## ScSbO₃ (R3m)
r2SCAN results
ε_inf: 4.36
min ω_opt(Γ): 191 cm^-1
wavenumber of the highest vibrational mode at the Brillouin zone center with TO–LO splitting: 705 cm^-1
mean infrared-active phonon frequency: 328 cm^-1

## Ca₆GeO₈ (Fm3̄m)
r2SCAN results
net magnetic moment μ: 0.00 μ_B/atom

## MgHgSi₂As₄ (I4̄)
r2SCANh results
net magnetic moment μ: 0.00 μ_B/atom

## LiAsTeO₆ (P3̄1c)
r2SCAN results
volume: 11.1 Å³/atom

## NbRu₅ (Cmmm)
r2SCAN results
net magnetic moment μ: 0.00 μ_B/atom

## Y₂NiZn(101̄) surface (P2₁/m), no spin
r2SCAN+rVV10 results
vacuum work function: 3.24 eV

## Cs₃(CO₃)F (R3̄c)
Boltzmann equation in r2SCAN results
mean relative phonon linewidth at 300 K (BTE, r2SCAN): 77.91 %

## CsLaSe₂(101̄4) surface (R3̄m)
r2SCAN results
ionisation energy: 4.53 eV

## La2BiN (P4/nmm)
r2SCAN, harmonic results
minimum optical phonon frequency at q = 0 (r2SCAN, imaginary given as negative): -5 cm^-1
largest vibrational wavenumber at the Brillouin-zone centre (r2SCAN, LO shift omitted): 474 cm^-1
lowest wavenumber of the cell-doubling phonons calculated with r2SCAN (negative if imaginary): -34 cm^-1
r2SCAN imaginary soft-mode frequency (most negative value, 0 if none): -34 cm^-1
highest r2SCAN phonon frequency: 523 cm^-1

## MnAu(101) surface (P4/mmm)
r2SCAN results
E_surf: 1.21 J/m2

## TiSn₂ (Fddd)
r2SCAN results
crystallographic density Dx: 7.04 g/cc
energy above the lowest-energy combination of other phases: 42 meV atom⁻¹
cohesive energy (E_coh): 3.95 eV atom⁻¹
DOS(EF): 0.67 per eV per atom

## MgZn₂Se₃ (Cmc2₁), temperature: 600, bands: hse06, carriers: electrons, doping: 19
AMSET without the carriers' screening of phonons (r2SCAN's bands fitted to HSE06's, with spin-orbit coupling) results
thermoelectric power from AMSET for 10¹⁹ electrons/cm³ at 600 K: -173 uV/K
maximum n-type power factor at 600 K (AMSET): 3.8 μW/(cm K²)
peak n-type thermoelectric power factor S²σ at 600 K along the most favorable axis, from AMSET: 4.2 μW/(cm K²)
best-to-worst-axis S²σ ratio at 600 K from AMSET, at the electron concentration that maximizes the best-axis S²σ: 1.1
peak n-type ZT at 600 K with an assumed lattice thermal conductivity: 0.19

## Y₄Ir₇Ge₆ (Im3̄m)
r2SCAN, for the best-conducting or the mean polarisation results
remark: above a zero of ε1 at 0.65 eV that is too damped to count
lowest plasmon energy (best-conducting or mean polarization): 17.48 eV

## cubic ZrC
r2SCAN results
E_form: -1.00 eV atom⁻¹
observed: formation enthalpy -44.1 kcal/mol (298 K)

## ZnCoTe₃O₈ (C2)
PBEsol+DMFT at 600 K with no U on the anions results
photon energy at which an insulator's DMFT absorption coefficient reaches 5 μm⁻¹: 3.4 eV
DMFT absorption coefficient at 633 nm: 0.0 per μm
DMFT reflectance at 633 nm: 16 %
energy gap of the paramagnetic state in the DFT+DMFT calculation of optical properties: 2.4 eV
fraction of incident solar energy absorbed by the 200 nm insulating layer in DMFT: 5 %

## Li₃Ni₄Cu (Pmna)
r2SCAN results
site magnetic moment (max.): 0.42 μB
μ0M: 0.17 T
magnitude of the spin polarization at the Fermi level: 41 %
FM stabilisation energy against the most favourable competing order: 7 meV per magnetic atom

## TaSb₃O₇ (P1̄)
r2SCAN+rVV10 results
B0: 67 GPa

## RbGe₃As₃(001) surface (Pnma)
r2SCAN results
ionisation energy: 3.00 eV

## Sr₂FeAlO₆ (Fm3̄m)
r2SCAN+U results
B0: 162 GPa

## Sr₃Ga₄Ge₄ (C2/m)
r2SCAN results
crystallographic density Dx: 5.32 g/cc
energy above the lowest-energy combination of other phases: 50 meV atom⁻¹
cohesive energy (E_coh): 3.42 eV atom⁻¹
DOS(EF): 0.24 per eV per atom

## PbPr2Se4 (I-42d), (110) surface
r2SCAN results
E_surf: 0.54 J/m2

## claudetite II (As₂O₃)
r2SCAN+rVV10 results
E_form: -1.29 eV atom⁻¹
observed: formation enthalpy -664 kJ/mol (monoclinic, 298.15 K)

## NbMoS4 (P-6m2)
r2SCAN, with independent particles results
365 nm k value of the film: 1.73
n (film, λ = 365 nm): 3.18

## CaPtF₆ (R3̄)
HSE06 results
calculated minimum direct band gap: 4.86 eV